Computed values

Task: estimate the PBE+D3(BJ) result for Ti₂Se₂STe (P3m1) (at p = 4 GPa).
Answer: density of states at the Fermi level 0.643 states/eV per atom

Q: What does TPSS give for Pd2Ag3Cu2Ga (Pmmm)?
A: The density of states at the Fermi level is 0.224 states/eV per atom.

Q: What does optB86b-vdW give for TiNi (P4/nmm) (+3% biaxial strain in the (001) plane, other dimensions held)?
A: The density of states at the Fermi level is 1.422 states/eV per atom, the ⟨vF⟩ is 1.864 10⁵ m/s, the strain energy per atom is 22.99 meV/atom and the mean in-plane stress σ∥ (positive = tensile) is 8.474 GPa.

Task: estimate the PBEsol result for NiSi₂ (Fm-3m).
Answer: density of states at the Fermi level 0.295 states/eV per atom, ⟨vF⟩ 6.705 10⁵ m/s, Voigt–Reuss–Hill shear modulus 52.27 GPa, Young's modulus (Voigt–Reuss–Hill average) 141.3 GPa, elastic stiffness constant C11 198.8 GPa and elastic stiffness constant C12 138.9 GPa

Task: estimate the r2SCAN result for Mn₆AuAlC₂ (P4/mmm).
Answer: density of states at the Fermi level 0.551 states/eV per atom, spin polarization around the Fermi energy -10.45 % and largest local spin magnetic moment μ_spin 3.099 Bohr magnetons

Q: What does r2SCAN+rVV10 give for CuTa₂P₃F₃ (Cm) (remark: doubtful)?
A: The density of states at the Fermi level is 0.333 states/eV per atom.

Task: estimate the RPBE result for Ir₂TlPb₂ (P-3m1) (+2.4% [0001] uniaxial strain).
Answer: density of states at the Fermi level 0.332 states/eV per atom

Q: What does r2SCAN give for Mn₃Pt (P6₃/mmc) (+4.5% [1-100] uniaxial strain, lateral dimensions fixed)?
A: The density of states at the Fermi level is 0.465 states/eV per atom.

Task: estimate the r2SCAN result for PrN (Fm-3m) (remark: doubtful: the cell isn't fully relaxed).
Answer: density of states at the Fermi level 4.616 states/eV per atom, ⟨vF⟩ 0.395 10⁵ m/s, spin polarization around the Fermi energy 97.97 % and largest local spin magnetic moment μ_spin 1.786 Bohr magnetons

Q: What does r2SCAN+rVV10 give for SnGe (R-3m)?
A: The density of states at the Fermi level is 0.149 states/eV per atom.

Q: What does PBEsol give for ScAg₄ (I4/m) (at p = 4 GPa)?
A: The density of states at the Fermi level is 0.341 states/eV per atom.

Task: estimate the RPBE result for TiMoN₂ (P4/mmm).
Answer: density of states at the Fermi level 0.601 states/eV per atom and ⟨vF⟩ 5.209 10⁵ m/s